the reaction SiCl3OC(CH3)(CHC(CH3)(O))* → SiCl2OC(CH3)(CHC(CH3)(O))* + Cl* on Co/Si-terminated CoSi2(110) / r2SCAN+rVV10//rev-vdW-DF2 (remark: not checked against measurements; a lower, chelated state may have been missed) / reaction energy (each species adsorbed separately): -0.89 eV
4H-SiC (space group No. 186), vacancy–chlorine complex (Va_C–Cl_C), 4H polytype, charge +2, C1 symmetry, atom: the defect's Cl, with 4 Si as neighbours / r²SCAN / single-atom (Einstein) wavenumber (stiffest axis, with all other atoms held): 306 cm-1 / single-atom (Einstein) wavenumber (middle axis, with all other atoms held): 303 cm-1 / single-atom (Einstein) wavenumber (softest axis, with all other atoms held): 267 cm-1
W₂C (space group No. 162), rhenium diffusing interstitially / r²SCAN / Bader charge of Re (in the lowest state): 0.17 e / magnetic moment of Re (in the lowest state): 0 μB / relaxation volume (in the lowest state): 16.1 Å³ / shortest Re-C distance (in the lowest state): 2.14 Å / shortest Re-W distance (in the lowest state): 2.38 Å
monoclinic (P21/c) Hf0.5Zr0.5O2 with Ba on 3.12% of the cation sites and compensating vacancies on 1.56% of the O sites, clamped to the polar phase's (111) plane at +3% biaxial strain, in its own lowest orientation, one quasi-random Zr16Hf15BaO63 cell / r²SCAN (remark: not checked against measurements) / energy relative to the polar Pca21 film: -45.3 meV per formula unit
hydroxylated α-cristobalite SiO₂(101) (single silanols, 4.9 OH/nm²), band of the O-H stretch of hydrogen-bonded OH bonded to Si (one mode per cell) at the reacting site before the step O-MoOCl3* + H → O-MoOCl2* + HCl (earlier: MoOCl4 binds at O-H and loses Cl as HCl), 1.6 nm² supercell / r2SCAN+rVV10 / mean length of the stretching bonds: 0.967 Å / Cartesian force constant between the bond's two atoms (along the bond): 46.2 eV/Å² / hydrogen-bond length from H to Cl: 2.28 Å
amorphous Ga2O3, O atom (bonded to 3 Ga; 2.08 Å from the defect) at an O vacancy with one H 2.1 Å away (charge -1; as H on metal; the missing O was bonded to 3 Ga; the metals nearest to the vacant site are Ga at 1.4 Å, Ga at 1.6 Å, Ga at 2.2 Å, Ga at 3.2 Å and Ga at 3.6 Å) / r²SCAN (remark: not checked against measurements; a learned potential made the glass; metals trap two of the electrons; without the cell's charged background, about 0.2 eV higher per unit of positive charge; with the core hole its sign may differ) / initial-state O 1s binding-energy shift (relative to its element's mean in the defect-free film): 0.44 eV / initial-state O 1s binding-energy shift (relative to the same atom without the defect): 0.31 eV
Si₀.₅Ge₀.₅(100)-2×1 with one Cl saturating the dangling bond of each dimer atom, etch step Cl2(g) → Cl (held as an anion, near the surface but with no covalent bond to it) + Cl (on the site's neighbour Ge and the site's own Si), with the surface's Ge-Si (the named bond) parted (the first reaction of Cl2 near the Si-Ge dimer bond of (*Ge)2(*GeCl)SiCl), near the site: one Ge that starts bonded to Cl at 2.16, Si at 2.40, Si at 2.41 and Si at 2.46 Å, 1.22 nm² cell / rev-vdW-DF2//r2SCAN+rVV10 (remark: r2SCAN+rVV10 missed its lab check on barriers; another bond may react more easily; one random arrangement of the alloy) / activation barrier (from the adsorbed state): 0.43 eV / transition-state energy (relative to the separated reactants): 0.22 eV / reverse barrier: 0.50 eV / overall barrier (largest rise from any state to a later one): 0.43 eV
bare monoclinic WO3(001), ordered monolayer of the phosphonic acid C7H9O3P (R-PO(OH)2 → RPO3H* + H*, R = benzyl, H* on a surface anion) / r2SCAN+rVV10 on rev-vdW-DF2 geometries (remark: this kind of calculation missed its lab check; at one density or more, protons moved, so the layer isn't quite the equation's product) / packing density with the lowest energy per molecule (out of 1.84 and 3.69): 3.69 molecules/nm²
N substituting for O near the a-Al₂O₃/a-InGa₃Zn₂O₈ interface, z = 6.3 Å into a-InGa₃Zn₂O₈ (z = 0 at interface 1), bonding neighbors: 1 Ga, 2 In, 1 Zn / HSE (remark: one site in one model; this method missed its lab check) / isotropic N-14 hyperfine coupling of the atom with the most spin (charge state +4): 42.7 MHz
fluorite CaF₂, vacant calcium site (Va_Ca), net spin moment: 1 μB for charge -1, 0 μB for charge -2 / HISS (remark: one vibration describes it poorly; such values missed their lab check) / Huang Rhys factor (charge -1, from the geometry of charge -2): 42 / effective phonon energy (charge -1, along the -1/-2 configuration coordinate): 42 meV / Huang Rhys factor (charge -2, from the geometry of charge -1): 120 / effective phonon energy (charge -2, along the -1/-2 configuration coordinate): 32 meV / emission width at 0 K (electron capture at charge -1): 0.98 eV
interstitial H near the interface of Si₃N₄ on the polar faces of Al₀.₂₅Ga₀.₇₅N, 5.7 Å into the amorphous Si3N4 from interface 2, the N face, (000-1), of Al0.25Ga0.75N against Si3N4, bonded to 1 N at charge +1, bonded to 1 Si at charge -1, Fermi level at the VBM of Al0.25Ga0.75N, against H2 molecules / HSE (remark: one site in one model; not checked against measurements) / formation energy (charge +1): -2.32 eV
H-terminated Ge(110) (one H per top Ge atom) with 8.8 H per nm² replaced by Br, surface unit cell of 1.36 nm² / r2SCAN+rVV10 (remark: a rebuilt layer, which a real surface needn't reach) / number of broken back bonds in the cell: 3
amorphous Ga-Zn oxide (Ga:Zn = 5:1), O atom (bonded to 2 Ga and 1 Zn; 3.00 Å from the defect) at interstitial H (charge -1; as H on metal; nearest metals Ga at 1.5 Å, Ga at 2.5 Å, Ga at 2.8 Å, Ga at 2.9 Å and Ga at 2.9 Å) / r²SCAN (remark: not checked against measurements; a learned potential made the glass; usually not the lowest form at this charge; includes a lasting rearrangement of the glass; without the cell's charged background, about 0.2 eV higher per unit of positive charge; with the core hole its sign may differ) / initial-state O 1s binding-energy shift (relative to its element's mean in the defect-free film): -0.36 eV / initial-state O 1s binding-energy shift (relative to the same atom without the defect): -0.13 eV
a-In–Ga–Zn–O with cation ratio In:Ga:Zn = 2:1:3, Zn atom (bonded to 4 O; 2.10 Å from the defect) at an O vacancy (charge +2; the missing O was bonded to 2 In and 2 Zn; nearest metals Zn at 2.1 Å, In at 2.3 Å, In at 2.3 Å, Zn at 2.4 Å and Zn at 3.5 Å) / r²SCAN (remark: not checked against measurements; a learned potential made the glass; without the cell's charged background, about 0.2 eV higher per unit of positive charge; with the core hole its sign may differ) / initial-state Zn 1s binding-energy shift (relative to its element's mean in the defect-free film): 0.15 eV / initial-state Zn 1s binding-energy shift (relative to the same atom without the defect): 0.35 eV
zircon-type ZrSiO₄, yttrium–fluorine complex (Y_Zr–F_O), charge +1, spin 1/2, about C1 symmetry, nucleus: Y with 7 O at 2.15 to 2.62 Å and 1 F at 2.34 Å, part of the defect, 2.62 Å from the atom with the most spin / PBEsol on HSE06 geometries (remark: the isotropic part lacks core polarization) / isotropic ⁸⁹Y hyperfine coupling a: 2.02 MHz / axial ⁸⁹Y hyperfine coupling b (A∥ = a + 2b): -0.91 MHz
amorphous Ga-Zn mixed oxide with a molar Ga-to-Zn ratio of 1:5, O atom (bonded to 4 Zn at 1.92 to 2.02 Å), quenched structure 7, no defects / LAK on r2SCAN geometries (remark: such values missed their lab check; a learned potential made the glass) / quadrupole coupling C_Q of ¹⁷O: -1.19 MHz
monoclinic HfO2 (space group P21/c), In on Hf's site next to Nb on Hf's site, charge 0, atom: Nb with 7 O at 1.88 to 2.27 Å, part of the defect / r2SCAN ΔSCF (remark: such values missed their lab check, which had only other elements) / core-level Nb 3d binding-energy shift (relative to Nb on Hf's site at charge +1): -0.32 eV / initial-state part of the Nb 3d shift (relative to Nb on Hf's site at charge +1): -0.33 eV / final-state (screening) part of the Nb 3d shift (relative to Nb on Hf's site at charge +1): 0.01 eV
rhombohedral Bi₂Se₃ (space group No. 166), boron incorporated on the selenium sublattice (B_Se), at the 3a Wyckoff position with 6 Bi nearest neighbours, average distance 3.07 Å / r2SCAN+rVV10 / unpaired electrons (charge +5): 0.0 / unpaired electrons (charge +4): 1
gaseous SbOF2, name: difluorooxoantimony / binary-encounter-Bethe (BEB) theory on G0W0 levels//ωB97X-D3(BJ) (remark: this method missed its lab check) / peak total electron-impact ionization cross section: 7.39 Å²
the aqueous cleavage of the Si-O bond of Si(OH)2-O in the ring Si(OH)2O(SiH2O)3 (a cluster model of SiO2) by HF with H3PO4, 3 further explicit waters, etchant at 1 mol/L, its parts already together, associative path / ωB97M-V/SMD//B3LYP-D4 (remark: this method missed its lab check) / electronic energy of the reactant complex relative to the separated reactants: -45.6 kJ/mol / electronic energy of the first transition state relative to the separated reactants (Si-F forms and H transfer): -20.7 kJ/mol / electronic energy of the intermediate relative to the separated reactants (adduct): -36.3 kJ/mol / electronic energy of the second transition state relative to the separated reactants (Si-O breaks and H transfer): -24.7 kJ/mol / electronic energy of the product complex relative to the separated reactants: -58.1 kJ/mol
reaction Ti(CH3)2Cp2* → Ti(CH2)(CH3)Cp2* + H* on Si-terminated C54-TiSi2(111) precovered with 17.6 Ti per nm², 1.82 nm² surface supercell / harmonic transition-state theory on r2SCAN+rVV10//rev-vdW-DF2 (remark: the same calculation in rev-vdW-DF2 missed its lab check on clean surfaces' barriers; the program warned about an electronic state; may be too fast, as any rise to the separated fragments isn't counted) / log10 of the reaction probability per collision from the gas (300 °C): 0.0
amorphous In2O3, H atom (neighbours In at 1.88 Å (which has 4 O), In at 2.04 Å (5 O); nearest O at 2.52 and 2.69 Å) at an O vacancy holding two H (charge +2; as one H on metal and a hydroxyl; the missing O was bonded to 3 In; nearest metals In at 2.2 Å, In at 2.3 Å, In at 2.4 Å, In at 3.2 Å and In at 3.2 Å) / HSE06 on r2SCAN geometries (remark: such values missed their lab check, which had only other elements; a learned potential made the glass) / quadrupole coupling C_Q of ²H: 0.048 MHz / field-gradient asymmetry η: 0.32
third intermediate in the aqueous cleavage of the Si-O bond of SiF3-OSi(OH)3 (a cluster model of SiO2) by water (helped by F⁻), 3 further explicit waters, etchant at 1 mol/L, associative path; at this point: adduct / ωB97M-V/SMD//B3LYP-D4 / Si-O Wiberg bond order (bond to the leaving group): 0.34 / intrinsic atomic orbital charge on the central Si: 1.96 e / intrinsic atomic orbital charge on the leaving O: -0.86 e
gaseous IrCp(CNMe), name: (cyclopentadienyl)(methyl isocyanide)iridium / G0W0@ωB97X-D3(BJ)//ωB97X-D3(BJ) (remark: not checked against measurements; a ground state's spin is unsure) / binding energy of occupied level 1 (counted from the highest, with levels of like energy grouped): 6.3 eV / binding energy of occupied level 2 (counted from the highest, with levels of like energy grouped): 6.4 eV / binding energy of occupied level 3 (counted from the highest, with levels of like energy grouped): 7.1 eV / binding energy of occupied level 4 (counted from the highest, with levels of like energy grouped): 7.7 eV / binding energy of occupied level 5 (counted from the highest, with levels of like energy grouped): 7.9 eV / binding energy of occupied level 6 (counted from the highest, with levels of like energy grouped): 8.3 eV
bare NiSi(010), in the setting Pnma, whose b is the shortest axis, C atom (bonded to H and 2 C, and to Ni of the surface) of intact adsorbed CoCp2, coverage 0.89 per nm² / r2SCAN ΔSCF on r2SCAN+rVV10 geometries (remark: its lab check passed, but had no case like this; the thin slab distorts; the surface is metastable, as it has a lower form; partly dissociated, with a bond stretched by over 18%; a bond of the surface opens) / core-level C 1s binding energy (from the Fermi level, calibrated to one measured line): 284.18 eV
ZrN (space group No. 225), sulfur diffusing interstitially, in its equilibrium configuration S kicks out a host N and occupies its site, at the rate-limiting transition state for 3D diffusion, S coordinated by 4 N and 4 Zr, host N displaced off-lattice / r²SCAN / vibrational energy ħω of S in the fixed host (lower of two modes across the path): 63 meV / vibrational energy ħω of S in the fixed host (higher of two modes across the path): 63 meV
reaction Si2Cl6* → 2 SiCl3* on Si-terminated IrSi(011) (axes b < a < c) precovered with 7.6 Si per nm², 1.57 nm² surface supercell / harmonic transition-state theory on optB88-vdW//rev-vdW-DF2 (remark: the same calculation in rev-vdW-DF2 missed its lab check on clean surfaces' barriers; only an estimate, as no saddle converged; may be too fast, as any rise to the separated fragments isn't counted) / log10 of the forward rate constant in s⁻¹ (200 °C): 3.3 / log10 of the forward rate constant in s⁻¹ (300 °C): 5.0 / log10 of the forward rate constant in s⁻¹ (400 °C): 6.2 / log10 of the reaction probability per collision from the gas (300 °C): -6.1
hydrolysis of the B-O bond of [BF₃-OSiH₃]⁻, a cluster model of borosilicate glass, in water, +3 explicit H2O, pure H2O, direct, no adduct / PBE0-D3(BJ)/SMD//B3LYP-D4 (remark: this method missed its lab check) / Gibbs energy of the reactant complex relative to the separated reactants (25 °C): 14.1 kJ/mol / Gibbs energy of the transition state relative to the separated reactants (B-O forms and B-O breaks, 25 °C): 161.5 kJ/mol / Gibbs energy of the product complex relative to the separated reactants (25 °C): 22.0 kJ/mol
(100) surface of TiN, initially bare, with 2.8 fluorine atoms added per square nanometer, recoil ejection of TiF from the surface, 8.526 eV center-of-mass recoil of TiF along the outward normal, with its Ti atom 1.82 Å below the highest atom and 5 Ti-N bonds to the substrate, cell area 0.71 nm², T = 0 K, one trajectory / r2SCAN molecular dynamics / kinetic energy of the TiF along the normal (at 153.4 fs): 0.35 eV
Cu (space group No. 225), (111) cleavage through a layer of substitutional In on Cu sites, indium sheet concentration 18.09/nm², equivalent to 1 in each primitive planar cell, neutral supercell, split at an interlayer distance of 2.06 Å / r2SCAN+rVV10 on r2SCAN geometries (remark: the same calculation in r2SCAN missed its lab check) / change in the relaxed work of separation per In atom (its segregation energy from the crystal to the new surface, negative if it embrittles): -0.70 eV / relative change in the relaxed work of separation (from the pure crystal's): -54.2 %
anatase TiO₂, yttrium–aluminum complex (Y_Ti–Al_Ti), charge -2, atom: Al with 6 O at 1.85 to 1.94 Å, part of the defect / HSE06 ΔSCF on r2SCAN geometries (remark: such values missed their lab check, which had only other elements) / core-level Al 2p binding-energy shift (relative to Al on Ti's site at charge -1): -0.21 eV
InGaZnO4 (space group P2/m), Zn on Ga's site next to a vacancy of Ga, with its cations ordered, net spin 0 μB at charge -2 and 1 μB at charge -3, in a metastable form at charge -2 / HSE (remark: one charge is never the lowest (negative U); may be a broken-symmetry spin state; the pair isn't bound at some charges; the carrier's state changes on the way, so the curve is extrapolated; the carrier changes its orbital on the way; such barriers missed their lab check, and real ones can be far lower) / Marcus capture barrier (electron capture at charge -2): 0.07 eV